DFT results

Task: estimate the r²SCAN+rVV10 result for one N2 molecule in GeSe in non-crystalline form (at one cell's bottleneck, in a ring of 8 Ge and 5 Se atoms, centred 2.01 Å from the nearest atom of the undisturbed glass, closest contact N to Se 2.78 Å, at the transition state) (remark: a learned potential made the glass; the barrier is only a lower bound for its path; a lower path may be missing; the top is approximate, as no saddle converged).
Answer: highest harmonic frequency of the guest (host atoms fixed) 2390 cm-1, 2nd highest guest harmonic frequency in the frozen-host approximation 230 cm-1, rigid-host harmonic frequency ω of guest mode 3 (in descending order of frequency) 210 cm-1, 4th largest harmonic wavenumber of the guest species with the host immobilized 170 cm-1 and 5th largest harmonic wavenumber of the guest species with the host immobilized 160 cm-1